DFT results

compound & symmetry & case & method & remark & result \\
\hline
zinc oxide & - & Na-Ga pair (Na$_{Zn}$–Ga$_{Zn}$), charge 0, atom: Ga with 4 O at 1.83 to 1.88 Å, part of the defect & HSE06 ΔSCF on r²SCAN geometries & such values missed their lab check, which had only other elements & ΔE$_{B}$(Ga 2p) relative to Ga_Zn (q = +1) -0.53 eV \\
Mo2C & Pbcn & H trapped at a vacancy of C, H next to 6 Mo & DFT (r2SCAN) & - & Bader charge on H -0.51 e; hydrogen atomic volume V from Bader partitioning 3.7 Å³ \\
bare β-Ga$_{2}$O$_{3}$ (010) surface & - & surface Ga atom (bonded to 3 O, and to Cl of the adsorbate; 0.1 Å below the adsorbate-free surface's top heavy atom; one of 2 alike) beside the adsorbed product of the step MoO2Cl2 → MoO2Cl* + Cl*, adsorbate coverage of 0.73 per nm² & r²SCAN+rVV10 & the surface is metastable, as it has a lower form; the product may have lower forms & minimum Ga–O bond length 1.79 Å; d$_{max}$(Ga–O) 1.86 Å; r(Ga_surf–Cl_ads) 2.40 Å \\
gaseous ICl & - & name: iodine monochloride & binary-encounter-Bethe (BEB) theory on Hartree-Fock orbitals with an ωB97M-V threshold & not checked against measurements & total EI cross section (70 eV) 8.34 Å²; total EI cross section (100 eV) 7.75 Å²; total EI cross section (200 eV) 5.75 Å²; total EI cross section (500 eV) 3.19 Å²; total EI cross section (1000 eV) 1.89 Å² \\
Al substituting for Sc at the Al$_{3}$Sc(111)/Ti-terminated TiN(111) coincidence interface & - & antisite replacing Sc, d = 3.6 Å from the interface plane, antisite density 1/0.87 nm⁻², coincidence cell 1:4, twist 0°, ε(TiN) = -3.4%, -3.4% & DFT (r2SCAN) & not checked against measurements; an idealized interface, with no sites tried inside the TiN & energy change on moving the solute from a substitutional site in bulk Al$_{3}$Sc to the segregation site 0.11 eV \\
rock-salt TiN & Fm-3m & F on N's site & RPBE & not checked against measurements & defect relaxation volume 5.5 Å³; slope of the defect formation energy versus biaxial strain in the (001) plane (tensile positive) -138 meV/%; strain derivative of the defect formation energy under uniaxial tension along [100] -56 meV/% \\
interstitial H in amorphous In-Ga-Zn oxide (In:Ga:Zn = 4:1:1) & - & 174-atom sample no. 4 & HSE06 (relaxed in HSE06) & a learned potential made the glass; the activation energy is too high, to judge by measurements & percolation threshold energy for long-range hopping above the most stable site, charge state +1 1.45 eV \\
F/Mo(111) (bcc) with one F adatom per cell & - & surface unit cell of area 155 Å² & DFT (r2SCAN) & not checked against measurements & fraction of reflected electrons with conserved in-plane wavevector 0.83; fraction of electron reflection that is interband 0.48 \\
rutile tin dioxide & - & Si substitutional on Sn, direction-averaged, at a neutral defect density of 1e20 cm^-3 & HSE06 (partly with r²SCAN force constants) + T-matrix and Boltzmann transport & the same calculation in r2SCAN missed its lab check & 300 K lattice thermal conductivity with phonon MFPs boundary-limited to 20 nm 10.6 W m-1 K-1; 300 K lattice thermal conductivity with phonon MFPs boundary-limited to 100 nm 19.4 W m-1 K-1; 300 K lattice thermal conductivity with phonon MFPs boundary-limited to 1000 nm 30.5 W m-1 K-1 \\
lithium fluoride & Fm$\bar{3}$m, cubic & decohesion between adjacent (110) planes, both surfaces Li–F terminated, initial interplanar distance 1.41 Å at the cleavage plane & DFT (r2SCAN) & not checked against measurements & relaxed W$_{sep}$ (1×1 cell, total for the two surfaces) 1.903 J/m²; unrelaxed work of separation (both surfaces combined) 2.10 J/m²; maximum traction under rigid separation 15.1 GPa; critical opening δ$_{c}$ at peak cohesive stress 0.6 Å; rigid W$_{sep}$ per broken bond 0.37 eV \\
reaction Rh(acac)(CO)2* → Rh(CO)2* + acac* on Rh(111) precovered with 5.1 H per nm² & - & 1.57 nm² cell, acac: acetylacetonate & harmonic transition-state theory on r²SCAN+rVV10//rev-vdW-DF2 & the same calculation in rev-vdW-DF2 missed its lab check on clean surfaces' barriers; DFT didn't follow the whole path; the slab's lower magnetic state isn't used; may be too fast, as any rise to the separated fragments isn't counted & decadic logarithm of the forward rate coefficient in s⁻¹ at 200 °C 2.9; decadic logarithm of the forward rate coefficient in s⁻¹ at 300 °C 4.7; decadic logarithm of the forward rate coefficient in s⁻¹ at 400 °C 6.0; log10(reaction probability per collision from the gas) at 300 °C, site blocking by the layer ignored 0.0 \\
CH$_{3}$CH(CH$_{2}$)NCH(ads) → CH$_{3}$CH(CH)NCH(ads) + H(ads) on CoAl(110) with mixed Al/Co termination & - & - & rev-vdW-DF2 & not checked against measurements & reaction energy with each species adsorbed separately 0.08 eV \\
clean (0001) surface of ruthenium & - & reaction RuCpEt(CO)2 → Ru(C5H5)Et(CO)* + CO* (RuCpEt(CO)2 = dicarbonyl(cyclopentadienyl)(ethyl)ruthenium) at a full inhibitor layer of acetic acid (bound by AcOH → C2H3O2* + ½ H2; 7.6 per nm²), less one molecule per cell,, 1.57 nm² surface unit cell, gas-phase pressure of 10 Pa & transition-state theory on rev-vdW-DF2//r²SCAN+rVV10 & not checked against measurements; a structure isn't fully relaxed; from a constrained structure, not a true saddle; the final products' energy is unknown; with estimated vibrations & base-10 logarithm of the per-site net rate in s⁻¹ at 150 °C, assuming no competing reactions -30.1; base-10 logarithm of the per-site net rate in s⁻¹ at 250 °C, assuming no competing reactions -24.9; base-10 logarithm of the per-site net rate in s⁻¹ at 350 °C, assuming no competing reactions -21.4 \\
B-Ta2O5 & C2/c & interstitial Ag & DD-RSH-CAM & this charge state isn't settled & minimum Ag–O interatomic distance in charge state +5 1.90 Å; minimum Ag–O interatomic distance in charge state +4 1.94 Å; minimum Ag–O interatomic distance in charge state +3 2.07 Å; minimum Ag–O interatomic distance in charge state +2 2.05 Å; minimum Ag–O interatomic distance in charge state +1 2.10 Å; minimum Ag–O interatomic distance in charge state 0 2.10 Å \\
Ge-O bond breaking by H$_{2}$O$_{2}$(aq), without O-O scission, in GeO$_{2}$ modeled as a GeCl$_{3}$-OGeH$_{3}$ cluster & - & 3 additional explicit water molecules, 1 M etchant, associative mechanism & r²SCAN-D4/SMD//B3LYP-D4 & this method missed its lab check; in ωB97M-V/SMD it lies below a neighboring minimum, so is no barrier from that side & relative Gibbs energy of TS5 (H transfer, 25 °C, separated reactants = 0) 38.8 kJ mol⁻¹; Gibbs energy of the sixth transition state relative to the separated reactants (H transfer, 25 °C) 32.7 kJ/mol \\
gas-phase dissociative ionization e⁻ + InMe(vinyl) → In(vinyl)⁺ + CH3 + 2 e⁻ & - & - & CCSD(T)//ωB97X-D3(BJ) & not checked against measurements & 0 K thermochemical threshold energy 8.57 eV \\